{"compound": "uncovered (111) face of copper", "system": "surface Cu atom (bonded to 9 Cu, and to Ti of the adsorbate; level with the adsorbate-free surface's top heavy atom; one of 3 alike) beside the adsorbed product of the step Ti(NMe2)4 → Ti(NMe2)3* + NMe2*, coverage 1.14 per nm²", "method": "r2SCAN ΔSCF on r2SCAN+rVV10 geometries", "remark": "its lab check passed, but had no case like this; the product may have lower forms", "Cu 2p3/2 core-level binding energy relative to EF (calibrated against one experimental peak) [eV]": 932.64, "Cu 2p3/2 core-level shift with respect to the substrate line [eV]": -0.16, "initial-state contribution to the substrate-referenced copper 2p3/2 binding-energy shift [eV]": -0.18, "relaxation contribution to the Cu 2p3/2 chemical shift with respect to the substrate peak [eV]": 0.02}